Cu3Pd2 (I4/mmm, #139); PET-MAD-S 1.6 (machine-learned potential); volume 12.9 Å³ per atom
MgSn2PbTe4 (Pmm2, #25); PBEsol; theoretical band gap 0.00 eV
GaCu3Ti2 (Cmmm, #65); PBEsol; density 7.234 g/cm³; mean distance to the nearest neighbour 2.644 Å; lattice constant a 3.888 Å; lattice constant b 11.68 Å; lattice constant c 3.601 Å; mean distance from the Ga site to its 8 nearest neighbours 2.655 Å
kotulskite (palladium monotelluride), +2.25% [1-100]/[0001] shear strain; SevenNet-0 (machine-learned potential) (remark: without LO-TO splitting); highest zone-center phonon frequency 102 cm⁻¹
InNi2Gd2 (P4/mbm, #127); HSEsol; theoretical band gap 0.00 eV
SnNiAu (P-62m, #189), (11-20)-plane biaxial strain: +1.6%, cell clamped out of plane; MS-PBEl; density of states within about 0.2 eV of the Fermi level 0.594 states/eV per atom
NiIrZr2Ge4 (Pm, #6), uniaxial strain ∥ [001]: -1.5%; PBEsol+DMFT; largest lasting moment of a d shell in the paramagnet 0.045 μB; largest instantaneous moment of a d shell 1.010 μB; mass enhancement of the quasiparticles 1.027
CdTa2Mo (P4/mmm); PET-MAD-S 1.6 (machine-learned potential); formation energy 0.12 eV per atom
HgSn2Cd2Te5 (P-1, #2), ordered P-1 structure with 44% unlike-atom pairs; PET-OMAD-S (machine-learned potential); energy relative to the C2/m order 0.021 meV/atom
PtCo2La6 (P-31m, #162); PBEsol+DMFT; theoretical band gap 0.00 eV
CuAu (Pm-3m, #221); HSEsol; theoretical band gap 0.00 eV
LiSnCl3 (lithium trichlorostannate) (P1, #1); PBEsol; bulk modulus 13 GPa